Calculations on MgNa2SiSe4 [I-42m] (on the lattice of MgAg2SiSe4) with PBEsol yield a wavenumber of the lowest-lying optical phonon at the Brillouin zone centre (negative if imaginary) of 19.82 cm⁻¹.

In experiments on unstrained Ni3Al (Cu3Au type, Pm-3m), the band gap is 0 eV (a metal, no gap). Calculations on gamma′-Ni3Al [Pm-3m] (+2% uniaxial strain along [001], other dimensions held) with HSE06 yield a theoretical band gap of 0.00 eV.

Calculations on SnGaAlMgAs4 [I-4, No. 82] (at 1 GPa) with HISS yield a theoretical smallest direct gap of 2.081 eV.

Calculations on ScSr2SbO6 [I4/m, No. 87] (+1.6% biaxial strain in the (110) plane, other dimensions held) with PBEsol yield a strain-induced change in total energy of 7.615 meV/atom and a direction-averaged in-plane stress σip (positive for tension) of 5.663 GPa.

With r2SCAN, we obtain for Mg7CdS5Se3 [P3m1, No. 156] a total (electronic + ionic) dielectric constant of 6.8.

Calculations on potassium metaaluminate [Pna21, No. 33] with optPBE-vdW yield a theoretical band gap of 4.00 eV.

With HSE06, we obtain for Bi2CeAg3 [P-3m1, No. 164] a volume of 25.0 A^3/atom.

With PBEsol, we obtain for TiPtSi [F-43m] (+0.5% biaxial strain in the (001) plane) a strain-induced change in total energy of 0.504 meV/atom and a direction-averaged in-plane stress σip (positive for tension) of 1.089 GPa.

Calculations on Al2Ga2PAs3 [Amm2, No. 38] (on the lattice of Ga2Al2PSb3) with LDA (remark: doubtful: the gap is so narrow that the bands may be crossed or inverted) yield a theoretical band gap of 0.11 eV.

Calculations on Co5Ge [P2/m, No. 10] with HSE06 yield a density of states within about 0.4 eV of the Fermi energy of 0.328 states/eV per atom, a spin polarization ratio near the Fermi energy of -21.29 % and a maximum atom-resolved spin moment of 1.882 μ_B.

With SevenNet-0+D3(BJ) (machine-learned potential), we obtain for ZnCdMg4O6 [P-3m1, No. 164] a wavenumber of the lowest-lying optical phonon at the Brillouin zone centre (negative if imaginary) of 72.61 cm⁻¹.

With vdW-DF-C09, we obtain for Sc4AlN5 [Immm] a theoretical smallest direct gap of 0.742 eV.

Calculations on MoPt4 [I4/m] with PET-OMat-S (machine-learned potential) yield a formation enthalpy of -0.30 eV per atom.

With HSE06, we obtain for IrKCs2Br6 [Fm-3m, No. 225] a formation enthalpy of -1.39 eV per atom.

Calculations on Y2Pd2PBiO2 [P4mm, No. 99] with r²SCAN+D3(BJ)-ATM yield a volume of 18.2 A^3/atom.

With r2SCAN, we obtain for Ba4NiZn [P4/mmm] a volume of 40.4 A^3/atom.